At the harmonic transition-state theory on RPBE//rev-vdW-DF2 level, the CH3NCCH* + O* → CH2NCCH* + OH* step on the (10-11) surface of Ru shows a log10 of the forward rate constant in site⁻¹ s⁻¹ at 200 °C and unit coverages of -4.3, a log10 of the forward rate constant in site⁻¹ s⁻¹ at 300 °C and unit coverages of -1.4, a log10 of the forward rate constant in site⁻¹ s⁻¹ at 400 °C and unit coverages of 0.7 and a common logarithm of the rate constant of the back reaction in s⁻¹ per site, at 300 °C and unit coverages of 5.4.